Computed values

Compound & System & Functional & Remark & Result \\
\hline
F on O's site in amorphous InGaZnO4 & at an O site originally bonded to Ga at 1.83 Å, Ga at 1.85 Å, Zn at 1.96 Å & HSE06 & a learned potential made the glass; not checked against measurements; one site in one model; the ion has left its site, so it's more like an interstitial near a neutral vacancy & transition level below conduction band (+1/-1) -0.58 eV \\
O-vacancy defect in an a-In-Ga-O film composition of In:Ga = 2:1 (atomic) & average over samples & HSE06 (relaxed in HSE06) & a learned potential made the glass; not checked against measurements; the RPA puts such levels lower in energy; some of its traps are shallow in r2SCAN, and may ionise in a larger cell & transition level below conduction band (+2/0, between each charge's most stable site) -0.47 eV \\